{"compound": "MgO", "space_group": "Fm-3m", "system": "Li on Mg's site next to N on O's site, charge +1, spin 1/2, about C1 symmetry, nucleus: O with 5 Mg at 2.02 to 2.07 Å and 1 Li at 2.30 Å, 2.73 Å from the atom with the most spin", "method": "r2SCAN on HSE06 geometries", "remark": "this charge is never the stable one; in a test radical the isotropic part was over 25% off the all-electron value", "¹⁷O isotropic hyperfine coupling constant [MHz]": -5.82, "anisotropic ¹⁷O hyperfine coupling constant b (A∥ = a + 2b) [MHz]": -5.31}
{"compound": "SiO₂(101) (α-cristobalite, single SiOH: 4.9 nm⁻²)", "system": "C atom (bonded to 3 H and C; one of 6 alike) of intact adsorbed Al(iBu)3, coverage 0.61 per nm²", "method": "HSE06 ΔSCF on r2SCAN+rVV10 geometries", "remark": "not checked against measurements", "core-level C 1s binding-energy shift (relative to C bonded to 3 H and C in gaseous Al(iBu)3, a mean over 6 such atoms) [eV]": -0.69}
{"compound": "W", "space_group": "#229", "system": "Ga_W at the 71° mixed 1/2⟨111⟩ dislocation, Burgers vector 1/2⟨111⟩, line along ⟨111⟩, glide plane (110), one defect per 8.2 Å of line", "method": "DFT-PBEsol", "dNN(Ga) at the dislocation core [Å]": 2.49, "Löwdin atomic charge of Ga at the dislocation core [e]": -0.80, "separation between the most favourable binding site and the centre of the dislocation core [Å]": 1.2, "excess Voronoi volume of the lowest-energy site, evaluated in the undecorated dislocation core [%]": -3.1}
{"compound": "a-Al₂O₃ with OH coverage of 7.2 nm⁻²", "system": "C atom (in a molecule with no bond to the surface; bonded to 3 H and C; one of 2 alike) of intact adsorbed SiMe3(NEt2), coverage 0.90 per nm²", "method": "r2SCAN on r2SCAN+rVV10 geometries", "remark": "one small patch, and a learned potential made the glass; the surface is metastable, as it has a lower form", "ground-state Bader charge of C [e]": -0.01, "C Bader charge (core-hole state, incl. hole charge) [e]": -1.11, "Bader electron gain ΔN of the adsorbate in response to core ionization (overestimates the transferred charge)": 0.07}
{"compound": "clean GaN(101̄0)", "system": "Cl atom (bonded to Cl) of intact adsorbed Cl2, coverage 1.01 per nm²", "method": "PBEsol ΔSCF on r2SCAN+rVV10 geometries", "remark": "not checked against measurements; at best metastable, as a reacted form is lower; less sure, as electrons probably drifted into a level that the hole pulls down", "Cl 2p3/2 binding energy minus that of Cl bonded to Cl in gaseous Cl₂ [eV]": -5.35}
{"compound": "gaseous Co(CO)2(NO)(py)⁺", "system": "doublet, cation of: dicarbonyl(nitrosyl)(pyridine)cobalt", "method": "ωB97X-D3(BJ)", "zero-point energy [eV]": 3.106}
{"compound": "OH adsorbed on AlN(10-10), with one OH on each top Al and one H on each top N", "system": "coverage 1.08 per nm², reacted: OH2 (with H from the surface, unbound)", "method": "HSE06-D3//r2SCAN+rVV10", "remark": "not checked against measurements; the surface is metastable, as it has a lower form; other products may be lower", "ΔE_ads, reactive, from the gas phase (exothermic < 0) [eV]": -0.87}
{"compound": "reaction SiF₃-OZr(OH)₃ + H₃PO₄ (aqueous Si–O cleavage, Zr silicate cluster model)", "system": "3 further explicit waters, etchant at 1 mol/L, associative path", "method": "ωB97M-V/C-PCM//B3LYP-D4", "remark": "this method missed its lab check; includes the metal's uptake of water; the metal may hold too few waters; forms with a further bridge, which can be much lower, were left out", "ΔG of the reactant complex vs. separated reactants (25 °C) [kJ/mol]": -72.4, "activation free energy from the separated reactants to the first transition state (Si–O bond formation) at 25 °C [kJ/mol]": -30.4, "ΔG of the first intermediate (adduct) vs. separated reactants at 25 °C [kJ/mol]": -56.8, "Gibbs free energy of TS2 (2 H transfers) relative to the separated reactants at 25 °C [kJ/mol]": -19.0, "G_rel of intermediate 2 (adduct, 25 °C, reference: reactants at infinite separation) [kJ/mol]": -40.8, "Gibbs free energy change from the separated reactants to the product complex at 25 °C [kJ/mol]": -10.9}
{"compound": "amorphous oxide of In and Zn in the atomic ratio 5:1", "system": "In atom (with a share of the trapped electrons; neighbours O at 2.06, 2.14 and 2.21 Å; nearest metal In at 2.94 Å; 1.52 Å from the defect) at an O vacancy with one H 2.8 Å away (charge -1; as H on metal; the missing O was bonded to 3 In; the metals nearest to the vacant site are In at 1.5 Å, In at 1.9 Å, In at 2.3 Å, In at 2.8 Å and In at 3.4 Å)", "method": "DFT-r2SCAN", "remark": "not checked against measurements; a learned potential made the glass; metals trap two of the electrons, and in HSE06 such forms are almost never as stable as charge +1; without the cell's charged background, about 0.2 eV higher per unit of positive charge; with the core hole its sign may differ", "In 1s BE shift (initial state only) vs. mean In BE of the defect-free film [eV]": 0.72, "initial-state In 1s core-level binding energy shift relative to the same atom in the defect-free structure [eV]": 0.69}
{"compound": "amorphous oxide of In and Ga in the atomic ratio 1:2", "system": "O atom (bonded to 1 In and 2 Ga; 2.59 Å from the defect) at interstitial H (charge -1; as H on metal; nearest metals Ga at 1.7 Å, Ga at 1.9 Å, In at 3.3 Å, Ga at 3.4 Å and Ga at 3.4 Å)", "method": "DFT-r2SCAN", "remark": "not checked against measurements; a learned potential made the glass; usually not the lowest form at this charge; without the cell's charged background, about 0.2 eV higher per unit of positive charge; with the core hole its sign may differ", "O 1s BE shift (initial state only) vs. mean O BE of the defect-free film [eV]": -0.18, "initial-state O 1s core-level binding energy shift relative to the same atom in the defect-free structure [eV]": -0.30}
{"compound": "gas-phase protolysis Mo(CH2CHCH2)Cp(CO)2 + HBr → MoCpBr(CO)2 + CH3CHCH2", "method": "ωB97X-D3(BJ)", "entropy of activation at 298 K and 1 bar (singlet pathway, from separated reactants) [J/(mol K)]": -146.6, "ΔE_ZPE (singlet TS minus separated reactants) [kJ/mol]": 0.6}
{"compound": "pristine (110) facet of rutile-phase SnO₂", "system": "etch step *OH + *OH → *O + H2O(g) (H2O forming from OH and a neighbouring OH; once the site has reacted with 2 HF), 1.29 nm² cell", "method": "transition-state theory on HSE06-D3(BJ)//r2SCAN+rVV10", "remark": "not checked against measurements; sensitive to the slab's thickness; the initial surface may have a lower form; the products lie above the transition state", "log (base 10) of the elementary rate constant for barrier crossing, in 1/s, at a temperature of 25 °C": -24.0, "log (base 10) of the elementary rate constant for barrier crossing, in 1/s, at a temperature of 250 °C": -7.9, "log (base 10) of the elementary rate constant for barrier crossing, in 1/s, at a temperature of 600 °C": 0.7}
{"compound": "an adatom of Ni on free-standing monolayer WSe2 (2H) under 2% biaxial compression", "method": "r2SCAN+rVV10", "remark": "not checked against measurements", "binding energy of the free neutral atom to the sheet (positive if bound) [eV]": 2.48}
{"compound": "amorphous Al₂O₃ sandwiched between W(110) electrodes with 6.2 additional O atoms/nm²", "system": "W atom (bonded to 2 O at 2.18 to 2.26 Å and 10 W at 2.65 to 3.21 Å; 3.6 Å from the defect's centre; in the electrode's outer plane) at F on O's site (1.8 Å into the amorphous Al2O3 from the electrode's outer plane) in a stack", "method": "r2SCAN ΔSCF", "remark": "atoms' shifts narrowly missed their lab check; one small model of the interface; the stack has a lower, rebuilt form; includes a wider rearrangement of the stack; atoms move off their sites", "W 4f CLS vs. the same atom with the defect absent [eV]": -0.48}
{"compound": "unmodified WO₃(001) in the monoclinic phase", "system": "ordered monolayer of the carboxylic acid C7H5F9O2 (R-COOH → RCOO* + H*, R = 1H,1H,2H,2H-perfluorohexyl, H* on a surface anion), 1.84 molecules per nm², 1 per cell", "method": "rev-vdW-DF2", "remark": "this kind of calculation missed its lab check; such tilts were far too large; protons moved, so the layer isn't quite the equation's product", "tail-group tilt (from surface normal) [degrees]": 68}
{"compound": "acid hydrolysis of the Si–N bond in the silicon nitride cluster model SiF₃-NHSiH₃ by H₃O⁺ in aqueous solution", "system": "6 further explicit waters, etchant at 1 mol/L, associative path", "method": "r2SCAN-D4/SMD//B3LYP-D4", "remark": "this method missed its lab check; ωB97M-V's Si-N barriers are far below those from measured etch rates", "Gibbs free energy barrier at 25 °C (largest rise from the reactants or any preceding minimum) [kJ/mol]": 33.0, "log10 of the Eyring rate constant per bond (s⁻¹) at 25 °C and 1 M etchant": 7.0}